Computed values

We ran OFR2 on a (100)-oriented AuCu3 surface (I4/mmm, tetragonal) (3.7 Å thin film) (remark: doubtful) and found that its work function is 4.8 eV.

When Cl substituting for I (next to 3 Mg) in Mg2VI6 (P-1) (1 in 24) is calculated with rVV10, the substitution energy is -0.8 eV.

When NiAl8 (I4/mmm) is calculated with PBEsol+DMFT, the largest lasting moment of a d shell in the paramagnet is 0.042 μB and the largest instantaneous moment of a d shell is 0.986 μB.

We ran r²SCAN on a (100) surface slab of SrPd2Sb2 (t ≈ 14 Å, outermost Pd atoms replaced with Cu) and found that its density of states within about 0.2 eV of the Fermi level is 0.402 states/eV per atom.